{"formula": "Nb diffusion along the Σ7 (321)[-111] symmetric tilt grain boundary in bcc Mo", "xc": "PBEsol", "remark": "the same calculation in r2SCAN missed its lab check", "E(substitutional Nb) − E(most stable Nb state there) [eV]": 0.00, "energy of the Nb–vacancy complex on Mo sites above the most stable Nb configuration there [eV]": 1.43, "relative energy of the Nb interstitial or interstitialcy, referenced to the most stable Nb state there [eV]": 1.67}